gray As (space group R-3m)
functional: HSE06+D3(BJ)
remark: without LO-TO splitting
highest zone-center phonon frequency: 265 cm⁻¹
observed: highest zone-centre phonon = 257 cm⁻¹ (A1g mode, crystalline As, Raman spectroscopy)

K2Cd2OSe2 (space group C2/m), +1.5% biaxial strain in the (010) plane
functional: r2SCAN+rVV10
volume: 25.2 Å³ per atom

tetragonal ordered K0.5Na1.5PtH2 (space group No. 115)
functional: DFT-PBEsol
bulk modulus: 21 GPa

rhombohedral PtSi2Zr (space group No. 166)
functional: SG4
density of states within about 0.2 eV of the Fermi level: 0.239 states/eV per atom
mean Fermi velocity: 6.019 10⁵ m/s
Drude plasma energy (mean over directions): 3.964 eV
Drude plasma energy (in the basal plane): 3.833 eV
Drude plasma energy (along c): 4.214 eV
resistivity times mean free path, ρλ (mean over directions): 21.02 10⁻¹⁶ Ω m²

CdP4 (space group P21/c)
functional: PET-MAD-S 1.6 (machine-learned potential)
mean lattice thermal conductivity at 300 K: 0.924 W/(m K)
mean lattice thermal conductivity at 300 K with a single isotope of each element: 0.926 W/(m K)

SrCuH4 (space group I4/mcm)
functional: DFT-PBEsol
formation energy: -0.08 eV per atom

monoclinic Ga2S2Te2Zn (space group No. 5)
functional: DFT-PBEsol
lowest optical phonon at the zone centre (negative if imaginary): 65.00 cm⁻¹

tetragonal Cl2FHSr2 (space group No. 115)
functional: DFT-PBEsol
lowest optical phonon at the zone centre (negative if imaginary): 103.8 cm⁻¹
mean electronic relative permittivity: 3.334
long-wavelength refractive index (mean over directions): 1.826
birefringence (extraordinary less ordinary index): 0.007

tetragonal F5PdRb2 (space group No. 123), +2.4% (100) biaxial strain
functional: DFT-HSE06
density of states within about 0.2 eV of the Fermi level: 0.058 states/eV per atom
energy relative to the unstrained cell: 5.107 meV/atom
mean in-plane stress, positive in tension: 1.597 GPa

cubic BiIrS (space group No. 198)
functional: DFT-PBEsol
Poisson's ratio (Hill average): 0.272
longitudinal speed of sound in a polycrystal: 4.494 km/s
transverse speed of sound in a polycrystal: 2.516 km/s
elastic Debye temperature: 311.0 K

HgAlSI (space group P3m1)
functional: DFT-PBEsol
highest zone-centre vibration of the computed cell: 444.6 cm⁻¹

CaFe2O4-type strontium indate
functional: DFT-HSE06
formation energy: -2.01 eV per atom